Simulation summary

Pb2Cu2Br7 in C2/m by r2SCAN+rVV10 → formation energy per atom -0.67 eV/atom
La2Ag3AuAl4 in P-4m2, tetragonal by DFT (r2SCAN) → Im ε_inter at ħω = 0.5 eV 65, Im ε_inter at ħω = 0.75 eV 38, Im ε_inter at ħω = 1 eV 26, Im ε_inter at ħω = 1.25 eV 20, Im ε_inter at ħω = 1.5 eV 16, Im ε_inter at ħω = 2 eV 16
SrHfO3 in R-3, rhombohedral by DFT (r2SCAN) → stiffness coefficient c11 244 GPa, stiffness coefficient c12 125 GPa, stiffness coefficient c13 73.0 GPa, stiffness coefficient c33 164 GPa, stiffness coefficient c44 50.2 GPa, stiffness coefficient c14 7.8 GPa
SrY5S6 in C2/m by DFT (r2SCAN) → optical dielectric constant (real part, 633 nm) -5.4, imaginary part of the dielectric function at 633 nm 1.4